Computed values

## GaAu2 [Cmc2_1]
r2SCAN meta-GGA results
elastic constant (C11): 122 GPa
elastic constant (C12): 101 GPa
elastic constant (C13): 109 GPa
elastic constant (C22): 175 GPa
elastic constant (C23): 114 GPa
elastic constant (C33): 203 GPa

## Rb6AtCl5 [C2/m]
r²SCAN+rVV10 results
hole mass (at 4° from the normal to the ab plane): 9.4 m_e
hole mass (at 4° from a): 18 m_e
hole mass (along b): 25 m_e

## Na5Nb2F13 [C2/m]
r²SCAN shifted to the HSE06 gap results
refractive index at 589 nm (at 17° from b): 1.49
refractive index at 589 nm (at 13° from c): 1.51
refractive index at 589 nm (at 16° from a): 1.52

## BaPt2Zn3 [P6/mmm]
r2SCAN meta-GGA results
interband ε2 (3 eV): 6.6
interband ε2 (5 eV): 5.5